According to r2SCANh, Sc<sub>3</sub>InGa<sub>2</sub>N<sub>6</sub> (scandium indium gallium nitride) (P3m1) (-3.6% (0001) biaxial strain, out-of-plane dimension fixed) has a computed energy band gap of 1.92 eV.

At the PBEsol level, potassium aluminum molybdate (KAlMo<sub>2</sub>O<sub>8</sub>) (P-3m1) shows a computed energy band gap of 3.94 eV.